DFT results

monoclinic CuGaI₄ (space group C2/m) by PBE+D3(BJ) → cell length a 13.53 angstrom, cell length b 3.986 angstrom, length of lattice vector c 6.927 angstrom, β (conventional cell) 99.65 deg
Cd2SeS (space group Pmn21), (100) surface, 6.4 Å film by AM05 → valence band maximum below the vacuum level 5.62 eV
tetragonal ZnAl₂O₄ (space group I4₁/amd) by DFT-PBEsol → cell length a 5.726 angstrom, length of lattice vector c 8.097 angstrom
SnSSe, 2D sheet by DFT-PBE (remark: doubtful) → valence band maximum below the vacuum level 6.39 eV
Ti3Pd5 (space group P4/mmm), Au substituting for Pd (next to 5 Pd and 5 Ti), 1 in 20 by PET-OMAD-S (machine-learned potential) → substitutional energy 0.07 eV
YScGaN3 (space group P3m1), neutral N interstitial, under -3% of biaxial strain in the (0001) plane, 24-atom cell, from the pure elements by WC (remark: doubtful: it includes the strain energy of another functional's geometry) → E_f 2.98 eV
orthorhombic Rb₂SnO₂ (100) surface (space group P2₁2₁2₁), 8.8 Å thick by HSE06+D3(BJ) → CBM depth below vacuum 0.65 eV
rhombohedral CaMgS₂ (112̄0) surface (space group R3̄m), 7.7 Å thick by vdW-DF-cx (remark: doubtful: it includes the strain energy of another functional's geometry) → E_surf 1.03 J/m²
orthorhombic TiGeSi (space group F222) by optB86b-vdW → DOS within ~0.2 eV of EF 0.365 states/eV per atom
orthorhombic Mo₂SBr₂ (space group Cmcm), neutral molybdenum interstitial, 30 atoms/cell by r2SCAN+rVV10 → maximum change in position of a host atom 0.352 angstrom
orthorhombic Ga₂AlAsSb₂ (space group Imm2) by PET-MAD-S 1.6+D3(BJ) (machine-learned potential) → enthalpy of formation -0.29 eV/atom
Sc2TaNbN4 (space group P-6m2), (11-20) surface, 4.6 Å film by PET-OMat-S (machine-learned potential) → E_surf 2.54 J/m²
monoclinic ScAlGa₂O₆ (space group Cm) by DFT-PBEsol → enthalpy of formation -2.56 eV/atom
orthorhombic MgZn₂O₃ (space group Cmc2₁) by DFT (LDA) → average volume per atom 11.6 Å3/atom
ScBN2 (space group C2/m), (001) surface, 14.6 Å film by DFT-PBE → calculated band gap 0.00 eV
tetragonal ordered In₀.₅Al₀.₅N (space group I4̄2d), neutral indium vacancy, 32 atoms/cell by PBE+D3(BJ) → net magnetic moment of the simulation cell (spin only) 1 μB, max. atomic spin moment ms 0.262 μB
2H-WTe2 (space group P63/mmc), sheet, 3 layers by HSE06@PBE → calculated band gap 1.32 eV; vs measured: WTe2 (1T', 6-layer polytype): band gap 0.06 eV (quantum spin Hall monolayer on bilayer graphene/6H-SiC, scanning tunneling spectroscopy)
PbSnS2 (space group Amm2), (010) surface, 8.1 Å film by rVV10 → calculated band gap 1.12 eV; vs measured: bulk PbSnS2 (Pnma): optical gap 1.05 eV
tetragonal Co₂PtAl (100) surface (space group I4/mmm), 9.1 Å thick by DFT (LDA) → DOS within ~0.2 eV of EF 1.236 states/eV per atom, near-EF spin polarization -59.06 %, max. atomic spin moment ms 1.431 μB
rhombohedral ordered InSe₀.₅S₀.₅ (space group R3m), substitutional chlorine impurity at the sulfur site (site 2 of 2), 1 out of 8 by DFT (LDA) (remark: doubtful: the moment doesn't fit the electron count, so bands are partly filled on this k-mesh) → net magnetic moment of the simulation cell (spin only) 0.555 μB, max. atomic spin moment ms 0.084 μB
tetragonal ordered YSc₀.₅In₀.₅N₂ (100) surface (space group I4̄m2), 12.0 Å thick by DFT-PBE → CBM depth below vacuum 2.53 eV
triclinic Na₂LiNi₃O₆ (001) surface (space group P1̄), 6.2 Å thick by DFT-PBEsol → max. atomic spin moment ms 0.682 μB
rhombohedral InGaSe₃ (space group R3m) by DFT (LDA) (remark: doubtful: it includes the strain energy of another functional's geometry) → enthalpy of formation -0.52 eV/atom
orthorhombic Ti₂PtPdSi₂ (space group Pmn2₁), substitutional gallium impurity at the silicon site (next to 1 Pd, 3 Pt and 5 Ti), 1 out of 8 by DFT-PBE → substitutional energy 0.90 eV